LaNiInRuO6 (P-1) by r2SCAN+U → formation energy -2.05 eV per atom
ScPmSiO₅ (C2/c, monoclinic) by DFT-r2SCAN → formation energy -3.50 eV per atom